Computed values

GeSc2SeTe3 (space group Imm2), under biaxial strain of +3% in the (100) plane
functional: DFT (PBE)
longest distance from Se to its first shell of neighbours: 2.889 Å
strain normal to the (100) plane: -0.668 %

TiSnS4, free-standing 2D crystal, uniaxial Δa/a0 = +1.5%, with a the shortest lattice vector
functional: DFT (PBEsol)
electron affinity: 6.39 eV

IrCo2 (space group P-3m1), (0001) in-plane biaxial strain of +1.6%, no out-of-plane cell relaxation
functional: DFT (PBEsol)
mean distance to the nearest neighbour: 2.481 Å
shortest distance from Ir to its first shell of neighbours: 2.572 Å
longest distance from Ir to its first shell of neighbours: 2.737 Å

Pt3PdGeSi3 (space group Pm), +1% uniaxial strain along [010]
functional: DFT (PBE)
calculated band gap: 0.00 eV

Ba10InAl10Sn (space group Pmm2)
functional: MACE-MPA-0 (machine-learned potential)
formation energy: -0.32 eV/atom

Zn3SiO5 (space group P4/nmm), +1% biaxial strain in the (001) plane, other dimensions held
functional: DFT (PBE)
remark: doubtful
hole mass (harmonic mean over directions): 1.498 m_e

PbSi3C2Ge2 (space group Cmm2)
functional: r2SCAN meta-GGA
density: 5.674 g/cm³
mean distance to the nearest neighbour: 2.105 Å
lattice constant a: 6.344 Å
lattice constant b: 7.910 Å
lattice constant c: 5.374 Å
mean distance from the Pb site to its 4 nearest neighbours: 2.595 Å

ordered Ta0.5Nb0.5C (space group R-3m), using the TaMoC2 cell parameters
functional: DFT (PBE)
density of states within about 0.2 eV of the Fermi level: 0.319 states/eV per atom
mean Fermi velocity: 7.757 10⁵ m/s

InGaAlSb3 (space group Cm)
functional: DFT (PBE)
mean electron effective mass: 0.03 m_e

Ge4SnSiN8 (space group R3m), under biaxial strain of +1% in the (0001) plane
functional: revPBE
hole mass (harmonic mean over directions): 0.762 m_e
energy relative to the unstrained cell: 3.326 meV/atom
mean in-plane stress, positive in tension: 4.914 GPa

Li2TaNbSe6 (space group P4/m)
functional: SevenNet-l3i5 (machine-learned potential)
bulk modulus: 68 GPa

BaSrNb2O6 (space group Fm-3m)
functional: SevenNet-l3i5 (machine-learned potential)
remark: without LO-TO splitting
highest zone-center phonon frequency: 648 cm-1

Ruddlesden-Popper barium orthostannate, under biaxial strain of +1.5% in the (110) plane
functional: DFT (PBEsol)
energy relative to the unstrained cell: 4.404 meV/atom
mean in-plane stress, positive in tension: 3.012 GPa

orthorhombic silicon diselenide, (100) in-plane biaxial strain of +3%, no out-of-plane cell relaxation
functional: GLLB-SC
hole mass (harmonic mean over directions): 1.460 m_e

BN (boron nitride) (space group F-43m)
functional: GW (G₀W₀@PBE)
calculated band gap: 6.06 eV
experiment: band gap 6.0 eV (cubic, uncertainty 0.5 eV, X-ray emission spectra)

ZrSi5N8 (space group I-4)
functional: GFN1-xTB (tight binding)
remark: without LO-TO splitting
highest zone-center phonon frequency: 839 cm-1